compound	symmetry	system	theory	remark	result
triclinic Al$_2$C$_6$Cl$_{10}$N$_2$S$_4$	P$\bar{1}$	pressurized to 3 GPa	HSE06+D3	-	calculated band gap E$_g$ 1.59 eV
trigonal ordered Mg$_{0.5}$Cd$_{0.5}$Se	P3m1	-	DFT (LDA)	-	heat of formation -0.88 eV per atom
ZrAl2	P6222	on the lattice of ZrSi2	PET-OMat-S (machine-learned potential)	-	C$_{11}$ 105.0 GPa; C$_{12}$ 187.4 GPa; C$_{13}$ 102.2 GPa; C$_{33}$ 313.8 GPa; C$_{44}$ -188.9 GPa
C7H7NO2S4	P21/c	-	rVV10	doubtful	harmonic average of the effective mass of holes over crystal directions 4.385 m₀